{"formula": "cubic indium sesquioxide", "case": "pair made of a substitutional nitrogen impurity at the oxygen site and a substitutional tin impurity at the indium site, charge +1, spin 1/2, on the In site with 6 O at a mean 2.18 Å, about C1 symmetry", "xc": "r2SCAN on HSE06 geometries", "total indium spin population [electrons]": 0.00, "total nitrogen spin population [electrons]": 0.80, "total oxygen spin population [electrons]": 0.21, "total tin spin population [electrons]": -0.01}